r²SCAN+rVV10 predicts that orthorhombic Cu5K2Te5 (Cmcm) has a density of 5.70 g/cm³, an energy above competing phases of -2 meV/atom, a cohesive energy of 3.34 eV/atom and a states at Fermi level of 0.19 per eV per atom.